Calculations on a C atom (in C7H5O2Ru; bonded to O and Ru; one of 2 alike) of the adsorbed product of the step O-H* + RuCpEt(CO)2 → O-Ru(C5H5)(CO)2* + C2H6 on OH-terminated α-cristobalite SiO2(101) bearing 4.9 single Si–OH groups per square nanometer (at a coverage of 0.61/nm²) with PBEsol ΔSCF on r2SCAN+rVV10 geometries (remark: its lab check passed, but had no case like this; the product may have lower forms) yield a C 1s core-level binding energy (CLBE, from the surface's pre-adsorption vacuum level, aligned to one measured peak) of 293.42 eV.
Calculations on a C atom (bonded to H and 2 C, and to O of the surface) of intact adsorbed benzaldehyde on Ru(0001)-p(2×2)-O (θ = 1/4, hcp sites) (at a coverage of 0.99/nm²) with r2SCAN ΔSCF on r2SCAN+rVV10 geometries (remark: its lab check passed, but had no case like this; a bond of the surface opens) yield a C 1s core-level binding energy (CLBE, Fermi-level reference, aligned to one measured peak) of 285.82 eV.